Calculated properties

amorphous multicomponent oxide with In, Ga and Zn cations in a mole ratio of 1:2:1, O atom (neighbours Ga at 1.84 Å (which has 4 O), Ga at 1.85 Å (4 O), Zn at 1.99 Å (4 O)), pristine, quenched model 1, 1 eV broadening, energies calibrated against the measured ZnO peak by LAK with a full core hole on r2SCAN geometries (remark: such values missed their lab check; a learned potential made the glass) → onset energy of the oxygen K-edge NEXAFS spectrum at the 0.25 Mb level 532.97 eV, centroid energy of the O K-edge absorption spectrum between 528 and 548 eV 538.61 eV, energy position of peak 1 of 4 in the O K-edge X-ray absorption near-edge structure 534.7 eV, absorption peak position E_peak at the O K edge (peak 2 of 4) 536.8 eV, O K-edge photoabsorption peak location (no. 3 of 4) 542.2 eV, photon energy of the 4th of 4 absorption maxima at the oxygen K edge 544.6 eV
amorphous multicomponent oxide with In, Ga and Zn cations in a mole ratio of 3:1:1, O atom (bonded to 2 In, 1 Ga and 1 Zn at 1.92 to 2.21 Å), pristine structure from quench run 2 by LAK on r2SCAN geometries (remark: such values missed their lab check; a learned potential made the glass) → ¹⁷O QCC (C_Q) -2.18 MHz